Computed values

polar Pca2₁ phase of ZrO₂ doped with C on 3.12% of anion sites and compensated by vacancies on 3.12% of O sites, fully relaxed Zr₃₂C₂O₆₀ supercell
functional: HSE06
remark: not checked against measurements
bulk modulus (Voigt–Reuss–Hill average): 210 GPa
G_VRH: 97 GPa

polar orthorhombic (Pca21) ZrO2 with Si on 3.12% of the cation sites and Ce on 3.12% of the cation sites, stress-free, one quasi-random Zr30SiCeO64 cell
functional: LDA
remark: not checked against measurements; uncertain, as one strain is very soft
bulk modulus (Voigt–Reuss–Hill average): 216 GPa
G_VRH: 100 GPa

polar Pca2₁ phase of ZrO₂ with 3.12 cat.% Sr and 6.25 cat.% Nb, unstressed, disorder represented by a single Zr₂₉Nb₂SrO₆₄ quasirandom cell
functional: HSE06
remark: not checked against measurements
bulk modulus (Voigt–Reuss–Hill average): 191 GPa
G_VRH: 102 GPa

polar Pca2₁ Hf₀.₅Zr₀.₅O₂ with cation-site Sc and anion-site H fractions of 3.12% and 1.56% respectively, unstressed, disorder represented by a single Zr₁₆Hf₁₅ScO₆₃H quasirandom cell
functional: HSE06
remark: not checked against measurements
bulk modulus (Voigt–Reuss–Hill average): 213 GPa
G_VRH: 112 GPa

polar orthorhombic (Pca21) HfO₂ with Ho on 6.25% of the cation sites and compensating vacancies on 1.56% of the O sites, unstressed, disorder represented by a single Hf₃₀Ho₂O₆₃ quasirandom cell
functional: r2SCAN+rVV10
remark: not checked against measurements
bulk modulus (Voigt–Reuss–Hill average): 220 GPa
G_VRH: 111 GPa

polar Pca2₁ phase of HfO₂ with 6.25 cat.% La and 6.25 cat.% P, unstressed, disorder represented by a single Hf₂₈La₂P₂O₆₄ quasirandom cell
functional: r²SCAN
remark: not checked against measurements
bulk modulus (Voigt–Reuss–Hill average): 152 GPa
G_VRH: 65 GPa